Calculated properties

compound & case & functional & remark & result \\
\hline
intermediate of the gas-phase silylation Pt(MeCp)(CH3)3 + SiH2Cl2 → Pt(SiHCl2)(MeCp)(CH3)2 + CH4 & singlet, containing the reactant's Pt–C bond and the product's Pt–Si bond but no other reacting bond & PBE0-D3(BJ)//ωB97X-D3(BJ) & not checked against measurements & enthalpy at 298 K relative to the separated reactants 80.9 kJ/mol \\
GeH$_4$ on amorphous Si$_3$N$_4$ (4.3 NH$_2$ and 4.3 NH per nm²) & coverage 0.86 × 10¹⁴ cm⁻², molecular state & r²SCAN+rVV10 & one small patch, and a learned potential made the glass; the surface is metastable, as it has a lower form & net Bader charge on the adsorbate -0.01 e; vacuum level shift on adsorption 0.16 eV \\